{"formula": "monoclinic HfO2", "case": "S replacing O paired with Ba replacing Hf (S_{O}–Ba_{Hf}), charge +1, spin 1/2, on the O site with 3 Hf at a mean 2.08 Å, about C1 symmetry, nucleus: O with 1 S at 2.02 Å and 3 Hf at 2.14 to 2.22 Å, 2.02 Å from the atom with the most spin", "xc": "r2SCAN on HSE06 geometries", "remark": "this charge is never the stable one", "¹⁷O quadrupole coupling constant [MHz]": -4.06, "spin density integrated over the atom's Voronoi cell [electrons]": 0.176}